Simulation summary

crystal	system	theory	remark	result
O-site Cl dopant in a-InGaZnO<sub>4</sub>	O site originally coordinated by Ga (1.83 Å) and two Zn (1.93 and 1.96 Å)	HISS	a learned potential made the glass; not checked against measurements; one site in one model	O-vacancy filling reaction energy vs. ½Cl<sub>2</sub> (q<sub>empty</sub> = 0, q<sub>filled</sub> = +1, E<sub>F</sub> at CBM, favorable below zero) -2.34 eV; O-vacancy filling reaction energy vs. ½Cl<sub>2</sub> (q<sub>empty</sub> = +2, q<sub>filled</sub> = +1, E<sub>F</sub> at CBM, favorable below zero) -2.43 eV
dried amorphous SiO2, with strained, exposed Si and 1.4 free OH per nm²	reaction Hf(NMe2)4 → HfC4H12N2* + C2H6N* + C2H6N* (Hf(NMe2)4 = tetrakis(dimethylamido)hafnium) at a full inhibitor layer of butanethiol (bound by BuSH → C4H9S* + H*; 0.7 per nm²), 1.45 nm² cell	HSE06-D3(BJ)//r²SCAN+rVV10	not checked against measurements; an unconfirmed saddle; one patch of a glass that a learned potential made; the slab has a lower form	ΔE‡ relative to the separated reactants -1.11 eV; activation barrier from the adsorbed state 1.05 eV